{"formula": "surface Al–CH3CH(CH2)CH3 bond scission, Al(CH3CH(CH2)CH3)3F* → Al(CH3CH(CH2)CH3)2F* + CH3CH(CH2)CH3*, on the Al-terminated (110) surface of D023 ZrAl3", "xc": "harmonic transition-state theory on optB88-vdW//rev-vdW-DF2", "remark": "the same calculation in rev-vdW-DF2 missed its lab check on barriers", "log10 of the rate constant of the forward reaction in s⁻¹ at 200 °C": 5.9, "log10 of the rate constant of the forward reaction in s⁻¹ at 300 °C": 7.1, "log10 of the rate constant of the forward reaction in s⁻¹ at 400 °C": 8.0, "log10 of the reverse rate coefficient in s⁻¹ per surface site at 300 °C, for unit coverages of the reacting species": 5.5}
{"formula": "IrAl3", "sg": "#194", "case": "free-standing [2-1-10] nanowire (d = 1.6 nm), Al42Ir14 per period, 56 atoms in total", "xc": "r²SCAN", "remark": "this method missed its lab check on elements' work functions; partly reconstructed from the ideal cut", "workfunction ϕ [eV]": 4.11}
{"formula": "one F atom replacing one O atom in a-InGaZnO4", "case": "substituting an O whose pristine bonds were Ga 1.93 Å, Zn 1.95 Å, Ga 1.97 Å", "xc": "HISS", "remark": "a learned potential made the glass; not checked against measurements; one site in one model", "Fermi level, counted upwards from the conduction band minimum, at which the ion takes two electrons and parts into a neutral O vacancy and a distant ion (charge +1) [eV]": 0.53}
{"formula": "reaction Ti(N(CH3)2)2Cl2* → Ti(N(CH3)2)Cl2* + N(CH3)2* on Al-terminated Al3Ti(110) precovered with 7.1 CH3 per nm²", "case": "slab area 1.4 × 10⁻¹⁴ cm² per cell", "xc": "harmonic transition-state theory on rev-vdW-DF2", "remark": "this method missed its lab check on clean surfaces' barriers; the layer has a lower arrangement that the search missed; the layer rearranges into a higher form than its reference, and a lower one may exist; the search may have missed a lower arrangement of the layer; the layer is metastable; only an estimate, as no saddle converged; may be too fast, as any rise to the separated fragments isn't counted", "log10 of the unblocked reaction probability per gas-surface encounter at 300 °C (no blocking by the layer)": -31.5}
{"formula": "GaN(10-10), starting from the clean surface, with 4.1 N per nm² each exchanged for 3 F", "case": "periodic surface cell, 0.99 nm² in area", "xc": "rev-vdW-DF2//r2SCAN+rVV10", "vacuum potential energy step change from the unmodified surface, relative to the deep-slab potential [eV]": 2.39}
{"formula": "sphalerite (ZnS)", "case": "interstitial Be diffusion, path: the lowest for long-range travel, charge +2", "xc": "r²SCAN", "remark": "not checked against measurements", "migration barrier at a hydrostatic volumetric strain of -1.5% [eV]": 1.304, "migration barrier at a hydrostatic volumetric strain of +1.5% [eV]": 1.286, "lowest migration barrier over all orientations under -2% biaxial strain in the (001) plane [eV]": 1.267, "lowest migration barrier over all orientations under +2% biaxial strain in the (001) plane [eV]": 1.257, "minimum hopping barrier among orientations at ε = -1% under uniaxial stress σ ∥ [110] [eV]": 1.277, "minimum hopping barrier among orientations at ε = +1% under uniaxial stress σ ∥ [110] [eV]": 1.268}
{"formula": "one C atom on free-standing monolayer h-BN with a four-atom hole (one B and its three neighbours)", "case": "at the transition state for permeation", "xc": "r2SCAN+rVV10", "remark": "bonds of the sheet break open; the top is no saddle, but the path's highest minimum", "distance to the membrane center plane [Å]": 0.12, "Bader charge on C [e]": -1.48, "local magnetic moment of C (PAW sphere) [μ_B]": 0.82, "shortest guest–sheet C–B distance [Å]": 1.49, "maximum atomic displacement in the sheet [Å]": 0.34, "sheet deformation energy [eV]": 1.42}
{"formula": "reaction Ru(CH2CHCH2)2(cod)* → Ru(CH2CHCH2)(cod)* + CH2CHCH2* on Ru(0001) precovered with 7.5 CO per nm²", "case": "1.59 nm² cell, cod: 1,5-cyclooctadiene", "xc": "rev-vdW-DF2", "remark": "the barrier may be too high, as the path starts above the reactants' lowest state; the saddle has no imaginary mode on a rigid slab; a lower path may have been missed; the saddle is mainly another motion than the bond's breaking", "Ru–C distance in the transition state, breaking bond [Å]": 2.63, "total net Bader charge of the adsorbed species in the TS geometry [e]": 0.40, "zero-point energy correction to the forward activation energy [eV]": -0.03}
{"formula": "lithium- and silicon-codoped wurtzite AlN, with 4.17% and 8.33% of cation sites occupied, respectively", "case": "zero external stress, single Al42Si4Li2N48 SQS cell, concerted ferroelectric switching via layered hexagonal geometry", "xc": "HSE06 on r2SCAN+rVV10 geometries", "remark": "not checked against measurements", "ferroelectric switching barrier [meV per formula unit]": 227.6}
{"formula": "amorphous In-Ga-Zn oxide (In:Ga:Zn = 5:1:3)", "case": "O atom (bonded to 3 In and 1 Zn; 2.87 Å from the defect) at an O vacancy with one H 2.4 Å away (charge -1; as H on metal; the missing O was bonded to 2 In, 1 Ga and 1 Zn; the metals nearest to the vacant site are In at 1.5 Å, In at 1.8 Å, Zn at 2.6 Å, Ga at 2.9 Å and Zn at 3.7 Å)", "xc": "HSE06 on r2SCAN geometries", "remark": "such values missed their lab check; a learned potential made the glass; it may ionize in a larger cell; metals trap two of the electrons, and in HSE06 such forms are almost never as stable as charge +1", "C_Q(¹⁷O) [MHz]": -2.30}
{"formula": "antipolar Pbca HfO2 (010) slab in vacuum (6 cation layers)", "case": "top and bottom surfaces each with 5 H2O added per 50 Å², Miller indices of the 10.0 × 5.2 × 5.0 Å cell", "xc": "r2SCAN+rVV10", "remark": "not checked against measurements; the bare film is only metastable; some molecules are loosely bound and turn easily; sensitive to the arrangement of H", "IE shift vs. bare film (from bulk E_v, avg. of both faces) [eV]": -3.34}
{"formula": "pristine Rh(111)", "case": "ordered monolayer of the amine C10H6F17N (R-NH2 → RNH2*, R = 1H,1H,2H,2H-perfluorodecyl), 2.68 molecules/nm², 1 per cell", "xc": "rev-vdW-DF2", "remark": "this kind of calculation missed its lab check; such changes were mostly too negative", "ΔWF upon coating [eV]": -1.42}